DFT results

According to DFT-r2SCAN, FrRbK2Br4 (No. 10) has a D_calc of 3.554 g/cc, an average nearest-neighbor distance of 3.378 angstrom, a cell parameter a of 8.444 angstrom, a unit-cell edge length b of 4.857 angstrom, a lattice parameter c of 8.519 angstrom and a conventional unit cell angle β of 109.2 deg.

According to DFT-r2SCAN, Pd6InSn (No. 187) has a D_calc of 11.26 g/cc, an average nearest-neighbor distance of 2.817 angstrom, a cell parameter a of 5.693 angstrom, a lattice parameter c of 4.580 angstrom and a Pd–neighbour distance averaged over the 12 closest atoms of 2.832 angstrom.

According to r²SCAN+rVV10, TiMo2NbTe7Se (No. 6) has a D_calc of 6.986 g/cc, an average nearest-neighbor distance of 2.695 angstrom, a cell parameter a of 6.259 angstrom, a unit-cell edge length b of 3.593 angstrom, a lattice parameter c of 13.79 angstrom and a conventional unit cell angle β of 90.02 deg.

According to DFT-r2SCAN, CrMoRu6 (No. 187) has a D_calc of 11.57 g/cc, an average nearest-neighbor distance of 2.634 angstrom, a cell parameter a of 5.415 angstrom, a lattice parameter c of 4.263 angstrom, a Cr–neighbour distance averaged over the 12 closest atoms of 2.664 angstrom and a Mo–neighbour distance averaged over the 12 closest atoms of 2.678 angstrom.